According to LDA, ordered CdI1.5Cl0.5 (#166) has an electron band mass of 0.43 mₑ.

According to PBEsol+U, ordered Ge0.5Si0.5O2 (#216) has an electron band mass of 0.48 mₑ.